First-principles data

At the PBEsol ΔSCF on r²SCAN+rVV10 geometries level, a C atom (in a molecule with no bond to the surface; bonded to 2 O and C) of intact adsorbed acetic acid on a-SiO2 with OH coverage of 4.1 nm⁻² (adsorbate coverage of 0.69 per nm²) (remark: its lab check passed, but had no case like this; one small patch, and a learned potential made the glass; the surface is metastable, as it has a lower form) shows a BE(C 1s) relative to E_vac of the surface prior to adsorption (single-line experimental calibration) of 295.16 eV.